r2SCAN with a full core hole gives an O atom (neighbours Ga at 1.86 Å (which has 5 O), Ga at 1.89 Å (4 O), Ga at 1.91 Å (5 O); 2.31 Å from the defect) at an O vacancy (charge +2; the missing O was bonded to 4 Ga; nearest metals Ga at 1.9 Å, Ga at 2.1 Å, Ga at 2.4 Å, Ga at 2.6 Å and Ga at 3.1 Å) in amorphous-phase Ga2O3 (1 eV broadening applied, energy calibrant: measured ZnO peak) (remark: such values missed their lab check; a learned potential made the glass) an O K-edge absorption onset at a cross section of 0.25 Mb of 533.09 eV, a center of gravity of the O K-edge absorption from 528 to 548 eV of 539.00 eV, a X-ray absorption peak energy Ep (O K edge, 1st of 2 peaks) of 534.8 eV and an E_peak (O K-edge XAS, 2nd of 2 peaks) of 538.2 eV. rev-vdW-DF2//PBE0-D3(BJ) predicts that the gas-phase reaction BH2Br → BBr + H2 (remark: not checked against measurements) has an enthalpy change for the reaction at 298 K of 268.2 kJ mol⁻¹. r2SCAN-D4/SMD//B3LYP-D4 with 12 explicit outer waters predicts that C2O4²⁻ coordination to aqueous [Al(C2O4)(H2O)4]⁺ forming [Al(C2O4)2(H2O)2]⁻ with loss of 2 H2O (ligand, in any protonation state: oxalate) (remark: the same calculation in ωB97M-V/SMD missed its lab check; the method's mean absolute error on like measurements is 1.9 log units) has a log10 of the association constant at 25 °C of 3.2. rev-vdW-DF2 gives H2O on the silicon-terminated (021) surface of C49-phase TiSi2 (lattice parameters a < c < b) (remark: this method missed its lab check) an E_ads (negative if bound) of -0.40 eV. PBE0-D4//rev-vdW-DF2 predicts that solid Ga(C12H22N3)H2 (C12H22N3 has SMILES CN(C)Cc1ccc(CNC(C)(C)C)[n-]1) (molecular crystal, space group C2/c, 4 formula units per primitive cell, hypothetical packing copied from the Al analogue) (remark: the same calculation in rev-vdW-DF2 missed its lab check on differences between like compounds) has a static energy of sublimation ΔE_sub, phonons and molecular vibrations excluded of 117.1 kJ mol⁻¹, a molar enthalpy of sublimation at T = 298 K, taken as the electronic sublimation energy minus 2RT of 112.2 kJ mol⁻¹ and a van der Waals (D4) contribution to the static-lattice sublimation energy of 109.5 kJ mol⁻¹. transition-state theory on HSE06-D3(BJ)//r2SCAN+rVV10 predicts that Mo(CO)6 adsorbed on a full inhibitor layer of hexanethiol (bound by HexSH + OH* → C6H13S* + H2O; 4.5 per nm²) on amorphous Al2O3 with 7.2 OH per nm² (1.11 nm² cell) (remark: not checked against measurements; one patch of a glass that a learned potential made; the slab has a lower form; with estimated vibrations) has a 150 °C rate constant for desorption as the intact molecule, as log10(k/s⁻¹) of 11.9 and a 250 °C rate constant for desorption as the intact molecule, as log10(k/s⁻¹) of 12.8. rev-vdW-DF2 predicts that the band of the scissor of AsH2 bonded to Si (one mode per cell) at the reacting site after the step AsH3(g) → AsH2* + H* (at two bonded surface atoms (bare Si and bare Si)) on otherwise H-saturated Si(110) surface (simulation cell of 1.3 nm²) (remark: the product may have lower forms) has a ν̃_harm of 941 cm^-1. r2SCAN+rVV10 gives the reaction [C8H11O2Si]* + Ru(tmm)(CO)3 → [C8H11O2Si]Ru(tmm)(CO)2* + CO (Ru(tmm)(CO)3 = tricarbonyl(trimethylenemethane)ruthenium) at a full inhibitor layer of trimethoxy(phenyl)silane (bound by SiPh(OMe)3 + H* → SiC8H11O2* + CH4O; 2.1 per nm²) on amorphous SiO2 with 4.1 OH per nm² (1.45 nm² cell) (remark: an unconfirmed saddle; one patch of a glass that a learned potential made; the slab has a lower form) a TS bond length of the reacting Ru–O pair of 2.73 Å and a TS bond length of the reacting Ru–C pair of 2.86 Å.